Relaxed structures from a DFT study of interstitial O near the interface of monoclinic HfO2(001) on amorphous SiO2

They can include metastable forms and reference structures, such as a clean host or a free molecule. Learned potentials proposed many of the starting structures, and made any amorphous part.

A periodic cell (Hf50O179Si39, charge -2), relaxed in r2SCAN:
268
Lattice="11.4649 0 0 0.1224 11.5557 0 0 0 26.6217" pbc="T T T"
O 10.509 1.831 0.123
O 0.548 4.075 0.071
O 2.885 8.633 0.107
O 7.944 8.831 0.123
O 3.462 11.308 0.093
O 1.158 6.729 0.189
O 6.174 4.155 0.298
O 2.787 2.283 0.529
O 9.664 5.295 0.536
O 0.597 9.309 0.533
O 7.467 0.233 0.645
Hf 5.685 11.405 0.732
O 5.442 6.993 0.809
Hf 3.526 6.768 1.01
Hf 10.003 9.014 1.005
Hf 7.777 4.482 1.249
Hf 0.793 2.222 1.253
Hf 9.138 0.777 1.431
Hf 4.758 3.19 1.412
Hf 0.149 5.577 1.607
Hf 2.424 10.094 1.575
O 3.614 4.864 1.745
Hf 6.833 7.972 1.698
O 1.208 0.307 1.788
O 8.33 2.678 1.799
O 5.865 9.713 1.886
O 10.644 7.346 1.997
O 5.497 1.434 2.359
O 10.156 10.678 2.414
O 7.768 6.155 2.462
O 0.944 3.761 2.566
O 3.312 8.357 2.571
O 8.63 8.663 2.727
O 10.833 1.738 2.756
O 6.316 4.012 2.816
O 1.727 6.277 2.79
O 3.89 10.976 2.771
O 10.369 5.115 3.247
O 8.176 0.56 3.304
O 3.607 2.862 3.288
O 1.29 9.746 3.311
O 5.934 7.592 3.524
Hf 0.241 0.009 3.699
Hf 7.169 2.293 3.706
Hf 2.636 4.609 3.729
Hf 9.511 6.969 3.734
Hf 4.859 9.351 3.763
Hf 3.991 1.042 4.074
Hf 8.695 10.294 4.133
Hf 10.897 3.338 4.195
Hf 6.343 5.682 4.191
Hf 1.785 7.919 4.154
O 1.962 0.815 4.412
O 4.342 5.417 4.438
O 6.675 10.052 4.439
O 8.882 3.046 4.49
O 11.24 7.568 4.55
O 5.895 1.321 5.028
O 1.354 3.617 5.134
O 8.251 5.929 5.115
O 3.668 8.248 5.143
O 10.59 10.54 5.067
O 4.391 10.72 5.341
O 11.177 1.462 5.354
O 6.63 3.787 5.371
O 2.075 6.065 5.391
O 8.965 8.39 5.372
O 8.313 11.266 5.948
O 3.633 1.95 6.006
O 10.525 4.362 5.969
O 1.387 8.869 5.973
O 5.975 6.555 6.062
Hf 6.303 10.953 6.311
Hf 1.617 1.686 6.375
Hf 8.509 4.042 6.363
Hf 3.935 6.356 6.38
Hf 10.859 8.614 6.381
Hf 5.357 2.775 6.736
Hf 9.956 0.394 6.768
Hf 0.803 5.043 6.824
Hf 7.709 7.348 6.811
Hf 3.117 9.642 6.753
O 2.021 11.332 6.95
O 8.965 2.208 7.104
O 4.329 4.512 7.079
O 6.707 9.113 7.078
O 11.312 6.829 7.217
O 6.221 1.033 7.635
O 4.029 7.937 7.728
O 10.901 10.239 7.683
O 1.692 3.332 7.754
O 8.594 5.64 7.763
O 4.78 10.519 7.914
O 0.097 1.278 7.964
O 7.05 3.635 7.966
O 2.455 5.9 8.024
O 9.353 8.18 8.031
O 8.84 0.078 8.541
O 4.534 2.581 8.641
O 11.168 4.686 8.612
O 2.126 9.328 8.585
O 6.711 7.053 8.678
Hf 7.907 1.87 8.912
Hf 3.343 4.206 9.006
Hf 5.634 8.802 8.963
Hf 1.221 11.115 9.011
Hf 10.229 6.486 9.069
Hf 4.674 0.629 9.23
O 2.679 0.823 9.18
Hf 0.198 2.864 9.401
Hf 7.108 5.208 9.438
Hf 9.381 9.821 9.384
Hf 2.509 7.519 9.49
O 7.352 9.548 9.719
O 9.63 2.48 9.824
O 5.102 4.983 9.794
O 0.512 7.055 9.898
O 6.598 0.839 10.229
O 11.251 10.121 10.214
O 4.471 7.67 10.302
O 2.059 3.183 10.38
O 8.976 5.374 10.411
O 7.324 3.301 10.516
O 5.022 10.245 10.515
O 0.395 1.087 10.577
O 2.822 5.597 10.634
O 9.684 7.894 10.718
O 2.28 10.871 10.969
O 4.307 1.477 11.088
O 2.109 8.537 11.187
O 8.975 10.897 11.163
O 11.255 3.895 11.256
Hf 2.322 1.215 11.542
O 6.734 6.115 11.496
Hf 9.215 3.6 11.577
Hf 4.715 6.007 11.583
Hf 7.012 10.43 11.614
Hf 0.119 8.162 11.72
Hf 6.113 2.169 11.783
Hf 10.785 11.462 11.828
Hf 3.633 9.775 11.971
Hf 1.553 4.582 12.077
O 5.002 3.89 12.341
Hf 8.416 7.007 12.357
O 7.572 8.74 12.366
O 1.402 6.758 12.673
O 11.052 9.756 12.727
O 7.224 0.632 12.796
O 9.659 1.614 12.765
O 2.556 2.931 12.903
O 3.945 7.834 12.918
O 7.618 3.028 13.015
O 0.733 0.609 13.13
O 9.322 4.883 13.11
O 5.477 10.435 13.062
O 3.395 11.549 13.073
O 3.378 5.45 13.238
O 10.464 7.001 13.169
Si 4.052 3.194 13.496
Si 2.755 6.919 13.549
Si 8.25 1.643 13.586
O 4.882 1.752 13.604
O 0.435 4.662 13.702
Si 10.57 5.515 13.94
Si 4.715 0.017 14.094
O 1.687 9.769 14.232
O 8.055 6.91 14.357
Si 0.939 11.258 14.448
O 4.004 3.71 14.992
O 2.365 7.365 15.07
O 10.898 10.995 15.07
O 5.969 0.31 15.201
O 8.188 1.574 15.207
O 4.062 10.732 15.31
Si 1.599 8.722 15.498
O 8.936 9.139 15.506
O 10.373 5.367 15.552
O 1.657 0.362 15.687
Si 8.204 7.683 15.735
O 11.486 8.527 15.781
Si 10.377 9.718 15.93
Si 6.806 1.316 16.082
O 6.034 2.731 16.403
Si 4.641 3.553 16.444
O 6.748 7.859 16.403
Si 2.925 10.976 16.382
O 2.276 9.513 16.753
O 4.821 5.079 16.937
O 9.02 6.947 16.971
Si 10.219 5.874 17.066
O 3.506 2.818 17.332
O 10.31 10.181 17.47
O 7.155 0.699 17.552
O 0.12 6.58 17.583
O 3.324 0.175 17.712
O 4.538 7.662 17.654
Si 6.04 8.289 17.765
O 6.219 9.875 17.884
Si 4.169 6.112 17.986
O 2.582 5.946 18.123
O 9.96 4.713 18.221
Si 3.045 1.649 18.323
Si 6.998 11.076 18.628
O 1.471 1.765 18.662
Si 1.171 6.349 18.774
Si 10.059 10.542 19.003
O 6.623 7.678 19.174
O 8.453 10.666 19.26
O 10.728 0.351 19.351
O 4.869 5.716 19.391
O 3.959 1.8 19.642
Si 10.664 4.373 19.67
O 0.62 5.152 19.715
O 1.313 7.688 19.652
Si 0.344 1.465 19.786
O 5.967 11.463 19.819
O 10.721 9.381 19.938
O 10.942 2.813 19.953
Si 6.109 6.459 20.098
O 7.345 5.46 20.339
O 1.802 10.114 20.426
Si 0.708 8.909 20.493
Si 4.802 0.836 20.621
O 9.767 4.859 20.934
O 1.137 0.994 21.146
O 3.655 0.019 21.476
O 5.786 1.755 21.502
Si 2.176 11.248 21.536
Si 8.303 5.017 21.564
O 5.506 6.875 21.559
O 5.212 4.234 22.013
O 0.554 8.483 22.056
O 7.729 3.594 22.152
Si 6.22 3.019 22.381
Si 5.04 5.734 22.614
O 8.285 6.188 22.709
O 1.718 10.627 22.989
O 3.546 5.869 23.147
Si 0.757 9.349 23.408
O 6.053 2.473 23.904
O 6.007 5.826 23.908
O 10.783 9.826 23.944
Si 7.399 6.607 24.023
O 10.127 0.703 24.348
O 7.115 8.17 24.273
O 11.252 2.976 24.435
O 1.714 4.679 24.372
O 8.287 10.406 24.51
O 3.532 1.431 24.601
Si 3.22 5.186 24.595
O 1.353 8.438 24.602
O 10.717 5.493 24.767
Si 9.813 10.762 24.819
Si 4.809 2.43 24.919
O 4.144 3.892 24.933
Si 0.342 4.353 25.087
Si 11.104 1.602 25.227
O 8.16 6.026 25.332
Si 7.275 9.418 25.322
O 1.136 1.042 25.668
O 3.451 6.221 25.749
O 5.946 10.209 25.731
Si 9.706 6.22 25.796
Si 2.767 1.08 25.995
O 10.148 7.735 25.999
Si 1.386 8.22 26.205
O 5.227 1.829 26.381
O 9.989 10.756 26.431

A periodic cell (Hf50O179Si39), relaxed in r2SCAN:
268
Lattice="11.4649 0 0 0.1224 11.5557 0 0 0 26.6217" pbc="T T T"
O 0.529 4.076 0.039
O 10.489 1.83 0.087
O 2.875 8.641 0.077
O 7.936 8.843 0.108
O 3.444 11.315 0.079
O 1.17 6.726 0.197
O 6.138 4.163 0.291
O 2.772 2.29 0.505
O 9.648 5.29 0.53
O 0.584 9.305 0.502
O 7.446 0.25 0.616
O 5.458 7.012 0.74
Hf 5.671 11.403 0.685
Hf 3.547 6.781 0.934
Hf 9.991 9.016 0.968
Hf 0.774 2.231 1.208
Hf 7.749 4.493 1.223
Hf 9.119 0.787 1.389
Hf 4.719 3.194 1.384
Hf 2.401 10.097 1.536
Hf 0.13 5.58 1.574
O 3.601 4.9 1.738
Hf 6.822 7.987 1.669
O 1.182 0.31 1.76
O 8.302 2.688 1.791
O 5.852 9.726 1.881
O 10.628 7.353 1.992
O 5.47 1.446 2.362
O 10.127 10.689 2.389
O 0.911 3.77 2.531
O 7.745 6.164 2.45
O 3.287 8.354 2.553
O 10.809 1.747 2.729
O 8.612 8.669 2.716
O 6.292 4.023 2.811
O 1.671 6.274 2.813
O 3.856 10.969 2.763
O 3.546 2.859 3.229
O 10.329 5.118 3.229
O 8.141 0.56 3.276
O 1.247 9.739 3.266
O 5.887 7.582 3.486
Hf 0.21 0.005 3.644
Hf 7.14 2.295 3.675
Hf 2.615 4.623 3.688
Hf 9.493 6.971 3.702
Hf 4.833 9.351 3.735
Hf 3.973 1.054 4.02
Hf 10.857 3.353 4.144
Hf 1.768 7.933 4.117
Hf 8.667 10.303 4.088
Hf 6.317 5.689 4.162
O 1.934 0.797 4.39
O 6.652 10.032 4.446
O 8.851 3.041 4.492
O 4.318 5.399 4.459
O 11.223 7.563 4.552
O 5.867 1.317 5.028
O 10.548 10.551 5.037
O 1.307 3.637 5.088
O 8.22 5.929 5.106
O 3.644 8.251 5.144
O 11.146 1.468 5.331
O 4.369 10.727 5.337
O 6.598 3.786 5.375
O 2.059 6.079 5.404
O 8.946 8.389 5.367
O 3.595 2.037 5.904
O 1.361 8.961 5.917
O 8.279 11.298 5.922
O 10.495 4.377 5.953
O 5.954 6.595 6.043
Hf 1.589 1.736 6.276
Hf 8.477 4.055 6.336
Hf 10.848 8.619 6.336
Hf 6.279 10.961 6.284
Hf 3.923 6.363 6.363
Hf 9.904 0.414 6.703
Hf 5.318 2.754 6.704
Hf 3.102 9.656 6.73
Hf 0.772 5.061 6.773
Hf 7.697 7.348 6.778
O 2.114 11.437 7.016
O 8.966 2.233 7.12
O 4.359 4.536 7.118
O 6.717 9.128 7.095
O 11.302 6.849 7.218
O 6.213 1.048 7.648
O 10.878 10.275 7.637
O 1.652 3.351 7.695
O 8.571 5.654 7.757
O 4 7.959 7.751
O 0.094 1.289 7.948
O 4.781 10.522 7.923
O 7.016 3.628 7.985
O 2.44 5.921 8.028
O 9.344 8.193 8.031
O 8.823 0.08 8.525
O 4.299 2.448 8.538
O 2.01 9.308 8.504
O 11.151 4.702 8.613
O 6.668 7.043 8.676
Hf 7.913 1.879 8.898
Hf 5.662 8.81 8.936
Hf 1.081 11.113 8.872
Hf 3.326 4.22 8.961
Hf 10.221 6.507 9.059
Hf 4.725 0.605 9.259
Hf 0.155 2.892 9.36
Hf 7.102 5.21 9.426
Hf 2.487 7.556 9.44
Hf 9.36 9.825 9.352
O 2.713 0.3 9.602
O 7.374 9.539 9.744
O 5.094 4.913 9.842
O 9.636 2.438 9.857
O 0.515 7.101 9.895
O 11.241 10.113 10.195
O 6.606 0.844 10.252
O 2.022 3.183 10.275
O 8.97 5.364 10.385
O 4.422 7.755 10.37
O 7.331 3.304 10.53
O 5.127 10.257 10.517
O 0.46 0.97 10.557
O 2.834 5.605 10.626
O 9.664 7.912 10.736
O 4.337 1.618 11.053
O 2.09 8.83 11.092
O 8.961 10.912 11.164
O 11.257 3.853 11.259
Hf 2.348 1.26 11.459
O 6.716 6.13 11.507
Hf 9.218 3.618 11.586
Hf 4.707 5.94 11.62
Hf 7.03 10.46 11.629
Hf 0.095 8.236 11.693
Hf 6.139 2.204 11.795
Hf 10.742 11.481 11.836
Hf 3.822 9.498 11.876
Hf 1.545 4.607 12.03
O 2.888 11.139 12.277
Hf 8.393 7.035 12.394
O 7.476 8.764 12.41
O 5.022 3.896 12.47
O 1.45 6.857 12.517
O 11.077 9.821 12.73
O 9.634 1.595 12.771
O 2.563 2.919 12.81
O 7.191 0.644 12.878
O 7.636 3.044 13.044
O 3.993 7.734 12.958
O 9.352 4.941 13.073
O 5.323 10.549 13.137
O 0.724 0.736 13.176
O 10.471 7.08 13.188
O 3.282 5.424 13.284
Si 4.004 3.158 13.534
O 4.816 1.664 13.583
Si 8.257 1.663 13.642
Si 2.692 6.924 13.554
O 0.479 4.806 13.656
Si 10.578 5.583 13.941
Si 4.949 0.127 14.275
O 0.445 1.66 14.346
O 8.048 6.893 14.364
O 1.543 10.153 14.45
Si 0.619 0.048 14.84
O 2.235 7.565 14.96
O 3.877 3.541 15.054
O 10.668 11.103 15.132
O 3.751 11.448 15.142
O 8.186 1.629 15.262
O 6.1 0.209 15.397
O 10.379 5.359 15.535
Si 1.632 8.962 15.549
O 8.993 9.068 15.491
Si 8.233 7.648 15.764
Si 10.314 9.801 16.039
O 0.114 8.768 16.063
Si 6.875 1.353 16.229
O 1.361 0.321 16.288
O 6.002 2.724 16.396
O 6.782 7.869 16.418
Si 4.614 3.575 16.481
Si 2.917 11.155 16.501
O 2.656 9.553 16.683
O 4.795 5.149 16.786
O 9.04 6.895 16.983
Si 10.259 5.84 17.074
O 3.561 2.94 17.514
O 0.18 6.54 17.529
O 10.057 10.296 17.54
O 7.194 0.774 17.703
O 4.612 7.695 17.692
O 3.515 0.286 17.77
Si 6.122 8.303 17.811
Si 4.228 6.137 17.946
O 6.366 9.886 17.922
O 2.645 5.995 18.129
O 10.014 4.695 18.24
Si 3.139 1.716 18.465
O 1.566 1.761 18.784
Si 1.215 6.378 18.752
Si 7.03 11.103 18.756
Si 10.034 10.618 19.104
O 6.707 7.655 19.194
O 5.001 5.632 19.273
O 10.776 0.391 19.398
O 8.453 10.775 19.479
O 1.319 7.748 19.587
Si 10.725 4.396 19.702
O 0.668 5.201 19.719
O 4.033 1.853 19.791
Si 0.397 1.485 19.869
O 10.74 9.418 19.942
O 5.91 11.411 19.874
O 11.018 2.846 20.006
Si 6.175 6.402 20.066
O 7.407 5.414 20.346
Si 0.728 8.935 20.484
O 1.823 10.143 20.458
Si 4.832 0.821 20.736
O 9.828 4.884 20.964
O 1.147 1.001 21.247
O 5.497 6.804 21.494
O 3.666 0.023 21.572
O 5.893 1.672 21.598
Si 8.357 5.006 21.587
Si 2.188 11.248 21.603
O 5.26 4.17 21.996
O 0.564 8.47 22.035
O 7.794 3.583 22.191
Si 6.292 2.991 22.416
Si 5.048 5.677 22.567
O 8.298 6.185 22.724
O 1.716 10.598 23.036
O 3.547 5.801 23.086
Si 0.745 9.316 23.4
O 5.993 5.813 23.876
O 10.768 9.79 23.941
O 6.093 2.504 23.957
Si 7.381 6.593 24.015
O 10.128 0.685 24.313
O 1.693 4.69 24.346
O 7.099 8.157 24.266
O 11.235 2.974 24.4
Si 3.208 5.172 24.549
O 8.272 10.403 24.49
O 3.545 1.425 24.583
O 1.328 8.382 24.583
O 10.687 5.486 24.749
Si 9.803 10.751 24.789
Si 4.812 2.435 24.916
O 4.119 3.883 24.943
Si 0.321 4.351 25.051
Si 11.09 1.599 25.188
O 8.124 6.017 25.344
Si 7.264 9.412 25.294
O 1.126 1.058 25.65
O 3.444 6.23 25.689
O 5.933 10.199 25.715
Si 9.678 6.206 25.781
Si 2.758 1.087 25.965
O 10.133 7.717 25.997
Si 1.376 8.209 26.183
O 5.209 1.826 26.385
O 9.971 10.759 26.409

A periodic cell (Hf50O179Si39), relaxed in r2SCAN:
268
Lattice="11.4649 0 0 0.1224 11.5557 0 0 0 26.6217" pbc="T T T"
O 0.529 4.074 0.044
O 10.489 1.829 0.098
O 2.878 8.635 0.084
O 7.937 8.839 0.113
O 3.446 11.314 0.078
O 1.162 6.724 0.191
O 6.151 4.157 0.292
O 2.774 2.291 0.5
O 9.649 5.291 0.531
O 0.586 9.307 0.504
O 7.448 0.251 0.616
O 5.457 7.012 0.749
Hf 5.673 11.403 0.695
Hf 3.547 6.777 0.954
Hf 9.996 9.013 0.978
Hf 0.778 2.229 1.217
Hf 7.758 4.487 1.234
Hf 9.12 0.782 1.399
Hf 4.728 3.188 1.38
Hf 2.408 10.095 1.541
Hf 0.134 5.577 1.579
O 3.615 4.892 1.742
Hf 6.827 7.98 1.677
O 1.192 0.311 1.766
O 8.312 2.685 1.802
O 5.866 9.725 1.888
O 10.635 7.351 1.998
O 5.477 1.443 2.356
O 10.131 10.686 2.394
O 0.916 3.769 2.535
O 7.752 6.159 2.457
O 3.296 8.355 2.557
O 10.816 1.742 2.737
O 8.618 8.664 2.725
O 6.299 4.017 2.815
O 1.69 6.272 2.8
O 3.867 10.966 2.76
O 3.547 2.85 3.221
O 10.335 5.113 3.231
O 8.142 0.554 3.28
O 1.247 9.733 3.256
O 5.891 7.576 3.491
Hf 0.218 0 3.652
Hf 7.151 2.294 3.685
Hf 2.623 4.616 3.689
Hf 9.502 6.968 3.713
Hf 4.844 9.35 3.741
Hf 3.98 1.052 4.023
Hf 1.778 7.931 4.116
Hf 8.674 10.3 4.098
Hf 10.864 3.349 4.154
Hf 6.329 5.684 4.17
O 1.943 0.781 4.4
O 8.861 3.031 4.505
O 4.329 5.385 4.464
O 6.663 10.022 4.456
O 11.234 7.551 4.56
O 5.873 1.314 5.029
O 10.555 10.551 5.044
O 1.316 3.635 5.091
O 8.23 5.926 5.112
O 3.653 8.245 5.145
O 11.158 1.466 5.339
O 4.383 10.727 5.337
O 6.61 3.78 5.382
O 2.068 6.076 5.397
O 8.961 8.386 5.38
O 3.602 2.046 5.893
O 1.365 8.985 5.889
O 8.287 11.301 5.925
O 10.502 4.378 5.958
O 5.965 6.591 6.046
Hf 1.599 1.734 6.284
Hf 10.863 8.618 6.344
Hf 6.288 10.952 6.297
Hf 8.486 4.053 6.352
Hf 3.935 6.348 6.361
Hf 9.913 0.411 6.715
Hf 5.328 2.74 6.71
Hf 3.11 9.65 6.726
Hf 0.781 5.059 6.779
Hf 7.707 7.344 6.793
O 2.151 11.449 7.038
O 8.988 2.236 7.139
O 4.385 4.528 7.128
O 6.726 9.124 7.106
O 11.329 6.857 7.232
O 6.222 1.038 7.655
O 1.652 3.344 7.699
O 4.008 7.95 7.748
O 10.885 10.271 7.651
O 8.58 5.649 7.766
O 4.783 10.513 7.931
O 0.108 1.277 7.957
O 7.027 3.617 7.996
O 2.452 5.895 8.008
O 9.358 8.19 8.049
O 1.984 9.283 8.446
O 8.828 0.073 8.522
O 4.279 2.416 8.524
O 11.163 4.71 8.622
O 6.673 7.037 8.68
Hf 7.922 1.87 8.909
Hf 1.102 11.098 8.875
Hf 3.345 4.204 8.965
Hf 5.662 8.806 8.955
Hf 10.255 6.526 9.085
Hf 4.718 0.588 9.281
Hf 0.165 2.894 9.366
Hf 7.111 5.213 9.433
Hf 2.512 7.536 9.407
Hf 9.376 9.824 9.373
O 2.719 0.241 9.67
O 7.386 9.53 9.744
O 9.646 2.424 9.889
O 5.12 4.875 9.855
O 0.53 7.128 9.922
O 11.261 10.133 10.229
O 6.592 0.848 10.255
O 2.028 3.18 10.285
O 8.981 5.392 10.4
O 4.443 7.717 10.363
O 7.351 3.3 10.54
O 5.12 10.24 10.531
O 0.475 0.997 10.552
O 2.859 5.59 10.596
O 9.702 7.947 10.764
O 2.143 8.864 10.943
O 4.326 1.656 11.053
O 8.949 10.979 11.133
O 11.258 3.867 11.259
Hf 2.333 1.254 11.501
O 6.734 6.137 11.519
Hf 9.225 3.65 11.596
Hf 4.715 5.94 11.63
Hf 7.037 10.464 11.616
Hf 0.173 8.33 11.739
Hf 10.597 0.024 11.813
Hf 6.132 2.222 11.789
Hf 3.782 9.494 11.925
Hf 1.559 4.621 12.021
O 1.473 6.792 12.438
Hf 8.438 7.057 12.37
O 7.543 8.784 12.402
O 3.045 11.231 12.394
O 5.011 3.872 12.502
O 9.626 1.67 12.821
O 2.538 2.91 12.841
O 10.965 9.924 12.764
O 7.189 0.689 12.883
O 4.05 7.693 12.96
O 7.607 3.102 13.061
O 9.373 4.988 13.079
O 5.443 10.505 13.106
O 0.656 0.719 13.187
O 10.535 7.126 13.214
O 1.858 9.069 13.174
O 3.276 5.434 13.268
Si 3.989 3.123 13.545
Si 2.68 6.955 13.527
O 4.761 1.608 13.618
Si 8.226 1.724 13.654
O 0.487 4.793 13.664
Si 10.612 5.619 13.94
Si 4.995 0.055 14.239
O 8.099 6.945 14.367
O 1.583 9.83 14.374
Si 0.708 11.383 14.49
O 3.863 3.532 15.06
O 2.245 7.356 15.077
O 3.878 11.026 15.082
O 10.71 11.058 15.105
O 8.167 1.674 15.28
O 6.086 0.242 15.408
O 10.415 5.403 15.544
O 8.9 9.15 15.601
Si 1.572 8.688 15.674
O 1.456 0.334 15.768
Si 8.214 7.666 15.779
O 11.471 8.667 15.979
Si 10.286 9.802 16.054
Si 6.857 1.379 16.24
Si 2.887 11.095 16.332
O 5.965 2.732 16.449
O 6.75 7.814 16.429
Si 4.575 3.58 16.493
O 2.429 9.561 16.728
O 4.767 5.151 16.8
O 9.051 6.932 16.994
Si 10.267 5.875 17.077
O 3.487 2.958 17.507
O 10.227 10.356 17.547
O 3.395 0.305 17.586
O 0.18 6.589 17.563
O 7.191 0.775 17.704
O 4.56 7.712 17.672
Si 6.077 8.309 17.793
Si 4.203 6.146 17.948
O 6.316 9.897 17.857
O 2.623 5.992 18.14
O 10.027 4.72 18.234
Si 3.054 1.686 18.385
O 1.477 1.677 18.706
Si 7.009 11.08 18.718
Si 1.211 6.392 18.788
Si 10.038 10.603 19.121
O 6.649 7.705 19.2
O 4.977 5.668 19.281
O 8.437 10.69 19.4
O 10.702 0.396 19.513
O 1.351 7.766 19.608
O 3.96 1.743 19.701
Si 10.713 4.413 19.705
O 0.651 5.226 19.752
Si 0.369 1.483 19.88
O 10.737 9.392 19.944
O 5.907 11.376 19.861
O 11.029 2.866 19.995
Si 6.146 6.442 20.076
O 7.39 5.465 20.335
Si 0.732 8.944 20.502
O 1.802 10.172 20.458
Si 4.809 0.797 20.693
O 9.799 4.884 20.955
O 1.178 1.038 21.234
O 5.849 1.723 21.496
O 5.474 6.834 21.508
O 3.671 0.015 21.576
Si 8.328 5.024 21.576
Si 2.187 11.268 21.609
O 5.224 4.2 21.98
O 0.574 8.48 22.047
O 7.753 3.597 22.156
Si 6.249 3.005 22.373
Si 5.031 5.699 22.578
O 8.288 6.193 22.72
O 1.705 10.62 23.036
O 3.534 5.828 23.105
Si 0.746 9.331 23.414
O 6.055 2.47 23.897
O 5.992 5.811 23.875
O 10.765 9.796 23.943
Si 7.378 6.596 24.02
O 10.121 0.687 24.322
O 7.091 8.158 24.272
O 11.23 2.972 24.407
O 1.694 4.676 24.35
O 8.27 10.4 24.494
O 3.527 1.422 24.577
Si 3.205 5.17 24.56
O 1.338 8.398 24.589
O 10.691 5.487 24.751
Si 9.799 10.752 24.799
Si 4.801 2.424 24.897
O 4.129 3.882 24.923
Si 0.32 4.348 25.058
Si 11.086 1.598 25.199
O 8.129 6.016 25.339
Si 7.262 9.411 25.304
O 1.121 1.052 25.654
O 3.442 6.215 25.709
O 5.931 10.198 25.722
Si 9.682 6.208 25.783
Si 2.754 1.083 25.967
O 10.133 7.72 25.998
Si 1.378 8.209 26.19
O 5.213 1.824 26.365
O 9.971 10.757 26.416
